With binary-encounter-Bethe (BEB) theory on G0W0 levels//ωB97X-D3(BJ), we obtain for gaseous MoCpH(CO) (name: carbonyl(cyclopentadienyl)hydridomolybdenum) (remark: not checked against measurements) an electron-impact ionization rate coefficient (Maxwellian electrons, kT = 2 eV) of 1.8e-15 m³/s, an electron-impact ionization rate coefficient (Maxwellian electrons, kT = 3 eV) of 9.5e-15 m³/s, an electron-impact ionization rate coefficient (Maxwellian electrons, kT = 5 eV) of 4.4e-14 m³/s and an electron-impact ionization rate coefficient (Maxwellian electrons, kT = 10 eV) of 1.9e-13 m³/s.
Calculations on gaseous YH2(NH2) (name: amidodihydridoyttrium) with binary-encounter-Bethe (BEB) theory on G0W0 levels//ωB97X-D3(BJ) (remark: not checked against measurements) yield an electron-impact ionization rate coefficient (Maxwellian electrons, kT = 2 eV) of 6.2e-16 m³/s, an electron-impact ionization rate coefficient (Maxwellian electrons, kT = 3 eV) of 4e-15 m³/s, an electron-impact ionization rate coefficient (Maxwellian electrons, kT = 5 eV) of 2.1e-14 m³/s and an electron-impact ionization rate coefficient (Maxwellian electrons, kT = 10 eV) of 8.4e-14 m³/s.
Calculations on gaseous SiMeBr (name: bromo(methyl)silicon) with binary-encounter-Bethe (BEB) theory on G0W0 levels//ωB97X-D3(BJ) (remark: not checked against measurements) yield an electron-impact ionization rate coefficient (Maxwellian electrons, kT = 2 eV) of 5e-16 m³/s, an electron-impact ionization rate coefficient (Maxwellian electrons, kT = 3 eV) of 3.6e-15 m³/s, an electron-impact ionization rate coefficient (Maxwellian electrons, kT = 5 eV) of 2.1e-14 m³/s and an electron-impact ionization rate coefficient (Maxwellian electrons, kT = 10 eV) of 9.5e-14 m³/s.
With binary-encounter-Bethe (BEB) theory on G0W0 levels//ωB97X-D3(BJ), we obtain for gaseous IrMe(CO)2 (name: dicarbonyl(methyl)iridium) (remark: not checked against measurements) an electron-impact ionization rate coefficient (Maxwellian electrons, kT = 2 eV) of 6.4e-16 m³/s, an electron-impact ionization rate coefficient (Maxwellian electrons, kT = 3 eV) of 4.3e-15 m³/s, an electron-impact ionization rate coefficient (Maxwellian electrons, kT = 5 eV) of 2.4e-14 m³/s and an electron-impact ionization rate coefficient (Maxwellian electrons, kT = 10 eV) of 1.2e-13 m³/s.
With binary-encounter-Bethe (BEB) theory on G0W0 levels//ωB97X-D3(BJ), we obtain for gaseous AlMe(OMe)2 (name: dimethoxo(methyl)aluminium) (remark: not checked against measurements) an electron-impact ionization rate coefficient (Maxwellian electrons, kT = 2 eV) of 2.7e-16 m³/s, an electron-impact ionization rate coefficient (Maxwellian electrons, kT = 3 eV) of 2.5e-15 m³/s, an electron-impact ionization rate coefficient (Maxwellian electrons, kT = 5 eV) of 1.8e-14 m³/s and an electron-impact ionization rate coefficient (Maxwellian electrons, kT = 10 eV) of 1e-13 m³/s.
Calculations on gaseous GeCl3(NSi2H6) (name: trichloro(disilylamino)germane) with binary-encounter-Bethe (BEB) theory on G0W0 levels//ωB97X-D3(BJ) (remark: not checked against measurements) yield an electron-impact ionization rate coefficient (Maxwellian electrons, kT = 2 eV) of 3.7e-16 m³/s, an electron-impact ionization rate coefficient (Maxwellian electrons, kT = 3 eV) of 3.9e-15 m³/s, an electron-impact ionization rate coefficient (Maxwellian electrons, kT = 5 eV) of 2.9e-14 m³/s and an electron-impact ionization rate coefficient (Maxwellian electrons, kT = 10 eV) of 1.6e-13 m³/s.
Calculations on gaseous InF3(C2H4) (name: (ethylene)trifluoroindium) with binary-encounter-Bethe (BEB) theory on G0W0 levels//ωB97X-D3(BJ) (remark: not checked against measurements) yield an electron-impact ionization rate coefficient (Maxwellian electrons, kT = 2 eV) of 6.9e-17 m³/s, an electron-impact ionization rate coefficient (Maxwellian electrons, kT = 3 eV) of 9.3e-16 m³/s, an electron-impact ionization rate coefficient (Maxwellian electrons, kT = 5 eV) of 8.8e-15 m³/s and an electron-impact ionization rate coefficient (Maxwellian electrons, kT = 10 eV) of 6.1e-14 m³/s.
With binary-encounter-Bethe (BEB) theory on G0W0 levels//ωB97X-D3(BJ), we obtain for gaseous NbCl4(OiPr) (name: tetrachloro(isopropoxo)niobium) (remark: not checked against measurements) an electron-impact ionization rate coefficient (Maxwellian electrons, kT = 2 eV) of 4.9e-16 m³/s, an electron-impact ionization rate coefficient (Maxwellian electrons, kT = 3 eV) of 4.8e-15 m³/s, an electron-impact ionization rate coefficient (Maxwellian electrons, kT = 5 eV) of 3.5e-14 m³/s and an electron-impact ionization rate coefficient (Maxwellian electrons, kT = 10 eV) of 1.9e-13 m³/s.
With binary-encounter-Bethe (BEB) theory on G0W0 levels//ωB97X-D3(BJ), we obtain for gaseous InMe2(iPr-amd) (name: (N,N'-diisopropylacetamidinato)dimethylindium) (remark: not checked against measurements) an electron-impact ionization rate coefficient (Maxwellian electrons, kT = 2 eV) of 1.2e-15 m³/s, an electron-impact ionization rate coefficient (Maxwellian electrons, kT = 3 eV) of 8.7e-15 m³/s, an electron-impact ionization rate coefficient (Maxwellian electrons, kT = 5 eV) of 5.4e-14 m³/s and an electron-impact ionization rate coefficient (Maxwellian electrons, kT = 10 eV) of 2.7e-13 m³/s.
With binary-encounter-Bethe (BEB) theory on G0W0 levels//ωB97X-D3(BJ), we obtain for gaseous TaOF2 (name: difluorooxotantalum) (remark: not checked against measurements) an electron-impact ionization rate coefficient (Maxwellian electrons, kT = 2 eV) of 1.4e-16 m³/s, an electron-impact ionization rate coefficient (Maxwellian electrons, kT = 3 eV) of 1.2e-15 m³/s, an electron-impact ionization rate coefficient (Maxwellian electrons, kT = 5 eV) of 8.2e-15 m³/s and an electron-impact ionization rate coefficient (Maxwellian electrons, kT = 10 eV) of 4.7e-14 m³/s.
With binary-encounter-Bethe (BEB) theory on G0W0 levels//ωB97X-D3(BJ), we obtain for gaseous BF(NH2) (name: amidofluoroboron) (remark: not checked against measurements) an electron-impact ionization rate coefficient (Maxwellian electrons, kT = 2 eV) of 1.5e-16 m³/s, an electron-impact ionization rate coefficient (Maxwellian electrons, kT = 3 eV) of 1e-15 m³/s, an electron-impact ionization rate coefficient (Maxwellian electrons, kT = 5 eV) of 6.4e-15 m³/s and an electron-impact ionization rate coefficient (Maxwellian electrons, kT = 10 eV) of 3.4e-14 m³/s.
Calculations on gaseous [InF3]2 (name: indium trifluoride dimer) with binary-encounter-Bethe (BEB) theory on G0W0 levels//ωB97X-D3(BJ) (remark: not checked against measurements) yield an electron-impact ionization rate coefficient (Maxwellian electrons, kT = 2 eV) of 4e-17 m³/s, an electron-impact ionization rate coefficient (Maxwellian electrons, kT = 3 eV) of 6.6e-16 m³/s, an electron-impact ionization rate coefficient (Maxwellian electrons, kT = 5 eV) of 7.4e-15 m³/s and an electron-impact ionization rate coefficient (Maxwellian electrons, kT = 10 eV) of 5.8e-14 m³/s.
Calculations on gaseous Y(EtCp)2 (name: bis(ethylcyclopentadienyl)yttrium) with binary-encounter-Bethe (BEB) theory on G0W0 levels//ωB97X-D3(BJ) (remark: not checked against measurements) yield an electron-impact ionization rate coefficient (Maxwellian electrons, kT = 2 eV) of 5.7e-15 m³/s, an electron-impact ionization rate coefficient (Maxwellian electrons, kT = 3 eV) of 2.2e-14 m³/s, an electron-impact ionization rate coefficient (Maxwellian electrons, kT = 5 eV) of 8.9e-14 m³/s and an electron-impact ionization rate coefficient (Maxwellian electrons, kT = 10 eV) of 3.5e-13 m³/s.
With binary-encounter-Bethe (BEB) theory on G0W0 levels//ωB97X-D3(BJ), we obtain for gaseous HfS2 (name: hafnium disulfide) (remark: not checked against measurements) an electron-impact ionization rate coefficient (Maxwellian electrons, kT = 2 eV) of 1.3e-15 m³/s, an electron-impact ionization rate coefficient (Maxwellian electrons, kT = 3 eV) of 8e-15 m³/s, an electron-impact ionization rate coefficient (Maxwellian electrons, kT = 5 eV) of 3.9e-14 m³/s and an electron-impact ionization rate coefficient (Maxwellian electrons, kT = 10 eV) of 1.5e-13 m³/s.
Calculations on gaseous Hf(NEt2)2 (name: bis(diethylamido)hafnium) with binary-encounter-Bethe (BEB) theory on G0W0 levels//ωB97X-D3(BJ) (remark: not checked against measurements) yield an electron-impact ionization rate coefficient (Maxwellian electrons, kT = 2 eV) of 3.8e-15 m³/s, an electron-impact ionization rate coefficient (Maxwellian electrons, kT = 3 eV) of 1.7e-14 m³/s, an electron-impact ionization rate coefficient (Maxwellian electrons, kT = 5 eV) of 7.2e-14 m³/s and an electron-impact ionization rate coefficient (Maxwellian electrons, kT = 10 eV) of 2.9e-13 m³/s.
With binary-encounter-Bethe (BEB) theory on Hartree-Fock orbitals with an ωB97M-V threshold, we obtain for gaseous NbCl5(PMe3) (name: pentachloro(trimethylphosphine)niobium) (remark: not checked against measurements) an electron-impact ionization rate coefficient (Maxwellian electrons, kT = 2 eV) of 4.9e-16 m³/s, an electron-impact ionization rate coefficient (Maxwellian electrons, kT = 3 eV) of 4.7e-15 m³/s, an electron-impact ionization rate coefficient (Maxwellian electrons, kT = 5 eV) of 3.5e-14 m³/s and an electron-impact ionization rate coefficient (Maxwellian electrons, kT = 10 eV) of 2e-13 m³/s.
With binary-encounter-Bethe (BEB) theory on G0W0 levels//ωB97X-D3(BJ), we obtain for gaseous CrO2(OH)(OtBu) (name: (tert-butoxo)(hydroxo)dioxochromium) (remark: not checked against measurements) an electron-impact ionization rate coefficient (Maxwellian electrons, kT = 2 eV) of 2.4e-16 m³/s, an electron-impact ionization rate coefficient (Maxwellian electrons, kT = 3 eV) of 2.6e-15 m³/s, an electron-impact ionization rate coefficient (Maxwellian electrons, kT = 5 eV) of 2.1e-14 m³/s and an electron-impact ionization rate coefficient (Maxwellian electrons, kT = 10 eV) of 1.2e-13 m³/s.
With binary-encounter-Bethe (BEB) theory on G0W0 levels//ωB97X-D3(BJ), we obtain for gaseous Hf(NEtMe)3 (name: tris(ethylmethylamido)hafnium) (remark: not checked against measurements) an electron-impact ionization rate coefficient (Maxwellian electrons, kT = 2 eV) of 3.3e-15 m³/s, an electron-impact ionization rate coefficient (Maxwellian electrons, kT = 3 eV) of 1.6e-14 m³/s, an electron-impact ionization rate coefficient (Maxwellian electrons, kT = 5 eV) of 7.3e-14 m³/s and an electron-impact ionization rate coefficient (Maxwellian electrons, kT = 10 eV) of 3.2e-13 m³/s.
With binary-encounter-Bethe (BEB) theory on G0W0 levels//ωB97X-D3(BJ), we obtain for gaseous 4-ClC6H4NH2 (name: 4-chloroaniline) (remark: not checked against measurements) an electron-impact ionization rate coefficient (Maxwellian electrons, kT = 2 eV) of 7.8e-16 m³/s, an electron-impact ionization rate coefficient (Maxwellian electrons, kT = 3 eV) of 5.2e-15 m³/s, an electron-impact ionization rate coefficient (Maxwellian electrons, kT = 5 eV) of 3e-14 m³/s and an electron-impact ionization rate coefficient (Maxwellian electrons, kT = 10 eV) of 1.4e-13 m³/s.
With binary-encounter-Bethe (BEB) theory on Hartree-Fock orbitals with an ωB97M-V threshold, we obtain for gaseous NHBr (name: bromohydridonitrogen) (remark: not checked against measurements) an electron-impact ionization rate coefficient (Maxwellian electrons, kT = 2 eV) of 1.6e-16 m³/s and an electron-impact ionization rate coefficient (Maxwellian electrons, kT = 3 eV) of 1.4e-15 m³/s.
With binary-encounter-Bethe (BEB) theory on G0W0 levels//ωB97X-D3(BJ), we obtain for gaseous ZrF2(NMe2)2 (name: bis(dimethylamido)difluorozirconium) (remark: not checked against measurements) an electron-impact ionization rate coefficient (Maxwellian electrons, kT = 2 eV) of 5.8e-16 m³/s, an electron-impact ionization rate coefficient (Maxwellian electrons, kT = 3 eV) of 4.3e-15 m³/s, an electron-impact ionization rate coefficient (Maxwellian electrons, kT = 5 eV) of 2.8e-14 m³/s and an electron-impact ionization rate coefficient (Maxwellian electrons, kT = 10 eV) of 1.5e-13 m³/s.
With binary-encounter-Bethe (BEB) theory on G0W0 levels//ωB97X-D3(BJ), we obtain for gaseous RhOCl (name: chlorooxorhodium) (remark: not checked against measurements) an electron-impact ionization rate coefficient (Maxwellian electrons, kT = 2 eV) of 2.5e-16 m³/s, an electron-impact ionization rate coefficient (Maxwellian electrons, kT = 3 eV) of 2.1e-15 m³/s, an electron-impact ionization rate coefficient (Maxwellian electrons, kT = 5 eV) of 1.4e-14 m³/s and an electron-impact ionization rate coefficient (Maxwellian electrons, kT = 10 eV) of 7.3e-14 m³/s.
Calculations on gaseous Ga(NMe2)2 (name: bis(dimethylamido)gallium) with binary-encounter-Bethe (BEB) theory on G0W0 levels//ωB97X-D3(BJ) (remark: not checked against measurements) yield an electron-impact ionization rate coefficient (Maxwellian electrons, kT = 2 eV) of 1e-15 m³/s, an electron-impact ionization rate coefficient (Maxwellian electrons, kT = 3 eV) of 6.2e-15 m³/s, an electron-impact ionization rate coefficient (Maxwellian electrons, kT = 5 eV) of 3.3e-14 m³/s and an electron-impact ionization rate coefficient (Maxwellian electrons, kT = 10 eV) of 1.5e-13 m³/s.
Calculations on gaseous AsH3 (name: arsine) with binary-encounter-Bethe (BEB) theory on G0W0 levels//ωB97X-D3(BJ) (remark: not checked against measurements) yield an electron-impact ionization rate coefficient (Maxwellian electrons, kT = 2 eV) of 1.7e-16 m³/s, an electron-impact ionization rate coefficient (Maxwellian electrons, kT = 3 eV) of 1.4e-15 m³/s, an electron-impact ionization rate coefficient (Maxwellian electrons, kT = 5 eV) of 9.2e-15 m³/s and an electron-impact ionization rate coefficient (Maxwellian electrons, kT = 10 eV) of 4.5e-14 m³/s.
With binary-encounter-Bethe (BEB) theory on G0W0 levels//ωB97X-D3(BJ), we obtain for gaseous WF2(OH) (name: difluoro(hydroxo)tungsten) (remark: not checked against measurements; a ground state's spin is unsure) an electron-impact ionization rate coefficient (Maxwellian electrons, kT = 2 eV) of 3.2e-16 m³/s, an electron-impact ionization rate coefficient (Maxwellian electrons, kT = 3 eV) of 2.1e-15 m³/s, an electron-impact ionization rate coefficient (Maxwellian electrons, kT = 5 eV) of 1.2e-14 m³/s and an electron-impact ionization rate coefficient (Maxwellian electrons, kT = 10 eV) of 6.2e-14 m³/s.
With binary-encounter-Bethe (BEB) theory on G0W0 levels//ωB97X-D3(BJ), we obtain for gaseous Pt(OH)(hfac) (name: (hexafluoroacetylacetonato)(hydroxo)platinum) (remark: not checked against measurements) an electron-impact ionization rate coefficient (Maxwellian electrons, kT = 2 eV) of 4.6e-16 m³/s, an electron-impact ionization rate coefficient (Maxwellian electrons, kT = 3 eV) of 3.7e-15 m³/s, an electron-impact ionization rate coefficient (Maxwellian electrons, kT = 5 eV) of 2.5e-14 m³/s and an electron-impact ionization rate coefficient (Maxwellian electrons, kT = 10 eV) of 1.4e-13 m³/s.
With binary-encounter-Bethe (BEB) theory on Hartree-Fock orbitals with an ωB97M-V threshold, we obtain for gaseous MoCp (name: (cyclopentadienyl)molybdenum) (remark: not checked against measurements) an electron-impact ionization rate coefficient (Maxwellian electrons, kT = 2 eV) of 2.2e-15 m³/s.
Calculations on gaseous SiMe2F(NHSiMe3) (name: fluorodimethyl(trimethylsilylamino)silane) with binary-encounter-Bethe (BEB) theory on G0W0 levels//ωB97X-D3(BJ) (remark: not checked against measurements) yield an electron-impact ionization rate coefficient (Maxwellian electrons, kT = 2 eV) of 4.2e-16 m³/s, an electron-impact ionization rate coefficient (Maxwellian electrons, kT = 3 eV) of 4e-15 m³/s, an electron-impact ionization rate coefficient (Maxwellian electrons, kT = 5 eV) of 3e-14 m³/s and an electron-impact ionization rate coefficient (Maxwellian electrons, kT = 10 eV) of 1.7e-13 m³/s.
Calculations on gaseous TiF4(PMe3) (name: tetrafluoro(trimethylphosphine)titanium) with binary-encounter-Bethe (BEB) theory on G0W0 levels//ωB97X-D3(BJ) (remark: not checked against measurements) yield an electron-impact ionization rate coefficient (Maxwellian electrons, kT = 2 eV) of 2.1e-16 m³/s, an electron-impact ionization rate coefficient (Maxwellian electrons, kT = 3 eV) of 2.2e-15 m³/s, an electron-impact ionization rate coefficient (Maxwellian electrons, kT = 5 eV) of 1.8e-14 m³/s and an electron-impact ionization rate coefficient (Maxwellian electrons, kT = 10 eV) of 1.1e-13 m³/s.
With binary-encounter-Bethe (BEB) theory on G0W0 levels//ωB97X-D3(BJ), we obtain for gaseous Fe(C2H4)(CO)4 (name: tetracarbonyl(ethylene)iron) (remark: not checked against measurements) an electron-impact ionization rate coefficient (Maxwellian electrons, kT = 2 eV) of 5.7e-16 m³/s, an electron-impact ionization rate coefficient (Maxwellian electrons, kT = 3 eV) of 3.9e-15 m³/s, an electron-impact ionization rate coefficient (Maxwellian electrons, kT = 5 eV) of 2.4e-14 m³/s and an electron-impact ionization rate coefficient (Maxwellian electrons, kT = 10 eV) of 1.3e-13 m³/s.
With binary-encounter-Bethe (BEB) theory on G0W0 levels//ωB97X-D3(BJ), we obtain for gaseous MgH(NEt2) (name: (diethylamido)hydridomagnesium) (remark: not checked against measurements) an electron-impact ionization rate coefficient (Maxwellian electrons, kT = 2 eV) of 8.2e-16 m³/s, an electron-impact ionization rate coefficient (Maxwellian electrons, kT = 3 eV) of 5.2e-15 m³/s, an electron-impact ionization rate coefficient (Maxwellian electrons, kT = 5 eV) of 2.9e-14 m³/s and an electron-impact ionization rate coefficient (Maxwellian electrons, kT = 10 eV) of 1.4e-13 m³/s.
With binary-encounter-Bethe (BEB) theory on G0W0 levels//ωB97X-D3(BJ), we obtain for gaseous Ga(NMe3) (name: (trimethylamine)gallium) (remark: not checked against measurements) an electron-impact ionization rate coefficient (Maxwellian electrons, kT = 2 eV) of 4.3e-15 m³/s, an electron-impact ionization rate coefficient (Maxwellian electrons, kT = 3 eV) of 1.4e-14 m³/s, an electron-impact ionization rate coefficient (Maxwellian electrons, kT = 5 eV) of 4.5e-14 m³/s and an electron-impact ionization rate coefficient (Maxwellian electrons, kT = 10 eV) of 1.5e-13 m³/s.